Calculated properties

a Ge dangling bond (backed by two Ge and one O) near the interface of HfO2 on Ge(001), 0.4 Å into the Ge from interface 2, the lower (001) face of Ge against HfO2, total charge +1, reaction: Ge-H + H in a bond of the channel → bare Ge + H2
functional: DFT (r2SCAN)
remark: one path at one site in one model; an end point may not be fully relaxed; may include a change elsewhere in the stack; more than one step, with one saddle converged; not checked against measurements
relative energy of the transition state (zero: isolated neutral dangling bond + gaseous H₂ + hole at the top of the Ge valence band): 0.98 eV

a Ge dangling bond (backed by three Ge) near the interface of GeO2 on Ge(001), 1.5 Å into the Ge from interface 2, total charge +1, reaction: Ge-H + H on an anion → bare Ge + H2
functional: HISS
remark: one path at one site in one model; not checked against measurements
relative energy of the transition state (zero: isolated neutral dangling bond + gaseous H₂ + hole at the top of the Ge valence band): 0.68 eV

near-interface Ge dangling bond with three Ge back-bonds at Al₂O₃/Ge(001), 0.6 Å into the Ge from interface 2, the lower (001) face of Ge against Al2O3, total charge +1, reaction: Ge-H + H on an anion → bare Ge + H2
functional: hybrid DFT (HSE06)
remark: one path at one site in one model; a doubtful saddle; no saddle lies above both ends; not checked against measurements
relative energy of the transition state (zero: isolated neutral dangling bond + gaseous H₂ + hole at the top of the Ge valence band): 0.39 eV